First-principles data

1. CoPtNi2Si4 in Pm: r²SCAN shortest Co nearest-neighbour distance 2.293 Å, longest Co–neighbour distance in the first coordination sphere 2.783 Å
2. Co3PdTe8 in C2/m: r²SCAN shortest Co nearest-neighbour distance 2.539 Å, longest Co–neighbour distance in the first coordination sphere 2.575 Å